{"formula": "ScWC₂", "sg": "No. 194", "xc": "DFT-r2SCAN", "root-mean-square Fermi velocity [10⁵ m/s]": 3.17, "plasma frequency along a [eV]": 4.63, "plasma frequency along b [eV]": 4.63, "plasma frequency along c [eV]": 3.24}
{"formula": "CrB-type YGe", "sg": "No. 63", "xc": "DFT-r2SCAN", "root-mean-square Fermi velocity [10⁵ m/s]": 5.50, "plasma frequency along a [eV]": 2.02, "plasma frequency along b [eV]": 2.98, "plasma frequency along c [eV]": 5.71}
{"formula": "Pt₄Zn₃Al", "sg": "No. 139", "xc": "DFT-r2SCAN", "root-mean-square Fermi velocity [10⁵ m/s]": 11.71, "plasma frequency along a [eV]": 5.87, "plasma frequency along b [eV]": 5.87, "plasma frequency along c [eV]": 8.30}
{"formula": "Cu6Sn5", "sg": "C2/c", "xc": "DFT-r2SCAN", "root-mean-square Fermi velocity [10⁵ m/s]": 8.47, "plasma frequency along a [eV]": 5.51, "plasma frequency along b [eV]": 5.65, "plasma frequency along c [eV]": 6.09}
{"formula": "Cu₅Te₄", "sg": "No. 99", "xc": "DFT-r2SCAN", "root-mean-square Fermi velocity [10⁵ m/s]": 5.45, "plasma frequency along a [eV]": 4.53, "plasma frequency along b [eV]": 4.53, "plasma frequency along c [eV]": 2.40}
{"formula": "Au5Si3", "sg": "Cmmm", "xc": "DFT-r2SCAN", "root-mean-square Fermi velocity [10⁵ m/s]": 6.58, "plasma frequency along a [eV]": 4.28, "plasma frequency along b [eV]": 1.70, "plasma frequency along c [eV]": 4.67}
{"formula": "YFe4P12", "sg": "Im-3", "xc": "DFT-r2SCAN", "root-mean-square Fermi velocity [10⁵ m/s]": 1.73}
{"formula": "Mg₃AuGa₃", "sg": "No. 12", "xc": "DFT-r2SCAN", "root-mean-square Fermi velocity [10⁵ m/s]": 8.63, "plasma frequency along a [eV]": 3.96, "plasma frequency along b [eV]": 7.02, "plasma frequency along c [eV]": 4.36}